With r2SCAN+rVV10, we obtain for Sn-119 Mossbauer data on Tl2Sn3Cl8 (C2/m) an average isomer shift relative to CaSnO3 or SnO2 of 4.15 mm/s.